DFT (r2SCAN) predicts that cubic Mn2NbGa (Fm-3m) has an interband ε2 (0.5 eV) of 20, an interband ε2 (0.75 eV) of 19, an interband ε2 (1 eV) of 24, an interband ε2 (1.25 eV) of 24, an interband ε2 (1.5 eV) of 28 and an interband ε2 (2 eV) of 19. DFT (r2SCAN) gives hexagonal BaAuZn (P6_3/mmc) an interband ε2 (3 eV) of 4.2 and an interband ε2 (5 eV) of 5.6. DFT (r2SCAN) predicts that tetragonal MgZr2 (I4/mmm) has an interband ε2 (0.5 eV) of 53, an interband ε2 (0.75 eV) of 44, an interband ε2 (1 eV) of 38, an interband ε2 (1.25 eV) of 32, an interband ε2 (1.5 eV) of 30 and an interband ε2 (2 eV) of 23. DFT (r2SCAN) gives Ti2Rh3Al (P-3m1) an interband ε2 (0.5 eV) of 72, an interband ε2 (0.75 eV) of 36, an interband ε2 (1 eV) of 27, an interband ε2 (1.25 eV) of 26, an interband ε2 (1.5 eV) of 21 and an interband ε2 (2 eV) of 17. DFT (r2SCAN) gives orthorhombic Mn4Co3Ru (Pmmm) an interband ε2 (0.5 eV) of 103, an interband ε2 (0.75 eV) of 59, an interband ε2 (1 eV) of 35, an interband ε2 (1.25 eV) of 23, an interband ε2 (1.5 eV) of 17 and an interband ε2 (2 eV) of 16. DFT (r2SCAN) gives trigonal La2RhZn6 (P-3m1) an interband ε2 (0.5 eV) of 69, an interband ε2 (0.75 eV) of 54, an interband ε2 (1 eV) of 40, an interband ε2 (1.25 eV) of 35, an interband ε2 (1.5 eV) of 31 and an interband ε2 (2 eV) of 20. DFT (r2SCAN) gives Ba3Pt7Sn2 (R-3m) an interband ε2 (3 eV) of 10 and an interband ε2 (5 eV) of 7.0. DFT (r2SCAN) gives tetragonal Sc5CuGa4 (P4/mmm) an interband ε2 (3 eV) of 16 and an interband ε2 (5 eV) of 9.2. DFT (r2SCAN) gives tetragonal Zr2VRh (P4/mmm) an interband ε2 (0.5 eV) of 75, an interband ε2 (0.75 eV) of 57, an interband ε2 (1 eV) of 34, an interband ε2 (1.25 eV) of 30, an interband ε2 (1.5 eV) of 30 and an interband ε2 (2 eV) of 22. DFT (r2SCAN) gives tetragonal RuPt4 (I4/m) an interband ε2 (0.5 eV) of 276, an interband ε2 (0.75 eV) of 189, an interband ε2 (1 eV) of 92, an interband ε2 (1.25 eV) of 58, an interband ε2 (1.5 eV) of 42 and an interband ε2 (2 eV) of 27. DFT (r2SCAN) predicts that Ca3Pd2Ge4 (C2/m) has an interband ε2 (0.5 eV) of 44, an interband ε2 (0.75 eV) of 35, an interband ε2 (1 eV) of 27, an interband ε2 (1.25 eV) of 26, an interband ε2 (1.5 eV) of 17 and an interband ε2 (2 eV) of 13. DFT (r2SCAN) gives cubic ScNiZn2 (F-43m) an interband ε2 (0.5 eV) of 65, an interband ε2 (0.75 eV) of 36, an interband ε2 (1 eV) of 41, an interband ε2 (1.25 eV) of 25, an interband ε2 (1.5 eV) of 16 and an interband ε2 (2 eV) of 12. DFT (r2SCAN) gives orthorhombic SrZnGaAl2 (Imm2) an interband ε2 (3 eV) of 22 and an interband ε2 (5 eV) of 4.7. DFT (r2SCAN) gives tetragonal PaCu4Si3 (P4/mmm) an interband ε2 (0.5 eV) of 45, an interband ε2 (0.75 eV) of 28, an interband ε2 (1 eV) of 21, an interband ε2 (1.25 eV) of 23, an interband ε2 (1.5 eV) of 33 and an interband ε2 (2 eV) of 23. DFT (r2SCAN) gives tetragonal In8As (I4/mmm) an interband ε2 (3 eV) of 9.2 and an interband ε2 (5 eV) of 1.7. DFT (r2SCAN) gives tetragonal Zr2AuZn2 (P4/mbm) an interband ε2 (3 eV) of 10 and an interband ε2 (5 eV) of 8.4.